When Ga₂AlIn₃N₆ [P1] is calculated with DFT-r2SCAN, the hole effective mass m_h* harmonically averaged over directions is 0.310 m_e, the median ħω of optical transitions is 6.527 eV and the ΔH_mix relative to GaAl₂N₃ (Cc) and GaIn₂N₃ (Cc) is 26.01 meV per atom.
We ran DFT-PBEsol on Na₃LiS₄ [C222] (remark: doubtful) and found that its hole effective mass m_h* harmonically averaged over directions is 0.943 m_e.